{"compound": "Sr2SnBi2", "space_group": "Immm", "method": "DFT-PBEsol", "total magnetic moment per atom [μB per atom]": 0.00}
{"compound": "rhombohedral La2Rh4Zn3", "space_group": "R-3m", "method": "DFT-r2SCAN", "total magnetic moment per atom [μB per atom]": 0.00}
{"compound": "monoclinic LaCoN3", "space_group": "C2/m", "method": "DFT-r2SCAN", "total magnetic moment per atom [μB per atom]": 0.00}
{"compound": "orthorhombic SrCuN", "space_group": "Pnma", "method": "r²SCAN+rVV10", "total magnetic moment per atom [μB per atom]": 0.00}
{"compound": "tetragonal ZnAl2GeN4", "space_group": "I-42m", "method": "r²SCAN+rVV10", "total magnetic moment per atom [μB per atom]": 0.00}
{"compound": "monoclinic Li2Ni2GaAlO6", "space_group": "C2", "method": "r²SCAN+U", "total magnetic moment per atom [μB per atom]": 0.00}
{"compound": "cubic Al3Se4", "space_group": "P-43m", "method": "r²SCAN+rVV10", "total magnetic moment per atom [μB per atom]": 0.00}
{"compound": "NiAs-type titanium monoantimonide", "method": "revTPSS", "total magnetic moment per atom [μB per atom]": 0.00}
{"compound": "Zr2TaC3", "space_group": "I4/mmm", "method": "DFT-r2SCAN", "total magnetic moment per atom [μB per atom]": 0.00}
{"compound": "triclinic MgV5O12", "space_group": "P1", "method": "r²SCAN+U", "remark": "the magnetic order is undecided", "total magnetic moment per atom [μB per atom]": 0.17}
{"compound": "rhombohedral scandium trihydroxide", "space_group": "R-3", "method": "DFT-r2SCAN", "total magnetic moment per atom [μB per atom]": 0.00}
{"compound": "cubic hafnium oxysulfide", "space_group": "P213", "method": "r²SCAN+rVV10", "total magnetic moment per atom [μB per atom]": 0.00}
{"compound": "orthorhombic LaNi2Al3", "space_group": "Cmcm", "method": "DFT-r2SCAN", "total magnetic moment per atom [μB per atom]": 0.00}
{"compound": "orthorhombic Y3Cu2Ga7", "space_group": "Cmmm", "method": "DFT-r2SCAN", "total magnetic moment per atom [μB per atom]": 0.00}
{"compound": "monoclinic NaAuSe2", "space_group": "P21/c", "method": "DFT-r2SCAN", "total magnetic moment per atom [μB per atom]": 0.00}
{"compound": "triclinic bismuth(III) azide", "space_group": "P-1", "method": "DFT-r2SCAN", "total magnetic moment per atom [μB per atom]": 0.00}
{"compound": "orthorhombic Li3RhH4", "space_group": "Cmcm", "method": "DFT-r2SCAN", "total magnetic moment per atom [μB per atom]": 0.00}
{"compound": "MgGe2O5", "space_group": "Pbam", "method": "DFT-HSE06", "total magnetic moment per atom [μB per atom]": 0.00}
{"compound": "rhombohedral Pd3Se2", "space_group": "R32", "method": "DFT-r2SCAN", "total magnetic moment per atom [μB per atom]": 0.00}
{"compound": "trigonal Na2In3Ge", "space_group": "P3m1", "method": "DFT-r2SCAN", "total magnetic moment per atom [μB per atom]": 0.00}
{"compound": "tetragonal ScZrPt6", "space_group": "P4/mmm", "method": "DFT-r2SCAN", "total magnetic moment per atom [μB per atom]": 0.00}
{"compound": "monoclinic SrFeSbO5", "space_group": "C2/c", "method": "DFT-r2SCAN", "total magnetic moment per atom [μB per atom]": 0.00}
{"compound": "orthorhombic SrAu3Al3", "space_group": "Pmmn", "method": "DFT-r2SCAN", "total magnetic moment per atom [μB per atom]": 0.00}
{"compound": "B2 iron rhodium", "method": "DFT-r2SCAN", "total magnetic moment per atom [μB per atom]": 2.21, "measured": "saturation moment per atom = 1.85 μB (CsCl-type, polycrystal, 52.0 at.% Rh; high-temperature ferromagnetic phase, extrapolated to 0 K, magnetization)"}